First-principles data

Task: estimate the PET-MAD-S 1.6 (machine-learned potential) result for BaF10Sc2Sr [C2, No. 5].
Answer: formation energy from the elements -4.24 eV per atom

Task: estimate the HSE06 hybrid DFT result for Co8TiW3 [P-4m2, No. 115] (remark: doubtful: it includes the strain energy of another functional's geometry).
Answer: formation energy from the elements 0.07 eV per atom

Task: estimate the r2SCAN meta-GGA result for Ti5Cu3Al2 [P3m1].
Answer: formation energy from the elements -0.04 eV per atom

Q: What does OFR2 give for ScZr7 [Immm] (remark: doubtful: it includes the strain energy of another functional's geometry)?
A: The formation energy from the elements is 0.00 eV per atom.

Q: What does r2SCAN meta-GGA give for PSc3Te2 [C2/c, No. 15]?
A: The formation energy from the elements is -1.46 eV per atom.

Q: What does rev-vdW-DF2 give for Al5Ru6Ta [Cmmm, No. 65] (remark: doubtful: it includes the strain energy of another functional's geometry)?
A: The formation energy from the elements is -0.65 eV per atom.

Task: estimate the HSE06 hybrid DFT result for uranium disilicide (USi2) [Cmmm, No. 65] (remark: doubtful: it includes the strain energy of another functional's geometry).
Answer: formation energy from the elements -0.25 eV per atom
In experiments on USi2 (phase not stated), the formation enthalpy is -31.1 kcal/mol (298 K).

Task: estimate the PET-MAD-S 1.6 (machine-learned potential) result for NbS8Ti7 [P-6m2, No. 187].
Answer: formation energy from the elements -1.61 eV per atom

Q: What does PET-OMat-S (machine-learned potential) give for Hg2SeTe3Zn2 [P3m1, No. 156]?
A: The formation energy from the elements is -0.31 eV per atom.

Q: What does rev-vdW-DF2 give for Sc2Rh4ZnSn [R-3m] (remark: doubtful: it includes the strain energy of another functional's geometry)?
A: The formation energy from the elements is -0.80 eV per atom.

Task: estimate the GAM result for Au2LaLi2 [I4/mmm, No. 139].
Answer: formation energy from the elements -0.40 eV per atom

Task: estimate the GGA-PBEsol result for BiCa2O6Ta [Fm-3m, No. 225].
Answer: formation energy from the elements -2.31 eV per atom

Q: What does HSE06 hybrid DFT give for La3CuGeS7 [P63]?
A: The formation energy from the elements is -1.76 eV per atom.

Task: estimate the DFT-LDA result for NiCo6Al [P4/mmm] (remark: doubtful: it includes the strain energy of another functional's geometry).
Answer: formation energy from the elements -0.06 eV per atom

Task: estimate the HSE06 hybrid DFT result for Ti3InN [Pm-3m].
Answer: formation energy from the elements -0.91 eV per atom

Q: What does AM05 give for CrPd5Cu2 [I4/mmm] (remark: not the ground state; doubtful: it includes the strain energy of another functional's geometry)?
A: The formation energy from the elements is -0.06 eV per atom.

Q: What does WC give for CaPb2Te3 [Immm] (remark: doubtful: it includes the strain energy of another functional's geometry)?
A: The formation energy from the elements is -0.78 eV per atom.

Q: What does OFR2 give for In2Ge2O7 [P43212] (remark: doubtful: it includes the strain energy of another functional's geometry)?
A: The formation energy from the elements is -1.69 eV per atom.

Task: estimate the DFT-LDA result for BaRu2Sb2 [I4/mmm, No. 139].
Answer: formation energy from the elements -0.38 eV per atom

Task: estimate the rVV10 result for Ti5Se6Te4 [P-3m1].
Answer: formation energy from the elements -0.90 eV per atom

Q: What does r2SCAN meta-GGA give for CTaW2 [Cmmm, No. 65]?
A: The formation energy from the elements is -0.07 eV per atom.

Task: estimate the GGA-PBEsol result for CoCu4S7Sn2 [C2, No. 5] (remark: not the ground state).
Answer: formation energy from the elements -0.36 eV per atom

Task: estimate the vdW-DF2 result for Ag3AlCu3 [R3m, No. 160] (remark: doubtful: it includes the strain energy of another functional's geometry).
Answer: formation energy from the elements 0.14 eV per atom

Q: What does PBEsol+D3(BJ) give for FPS3 [Pc, No. 7] (remark: doubtful: it includes the strain energy of another functional's geometry)?
A: The formation energy from the elements is -0.71 eV per atom.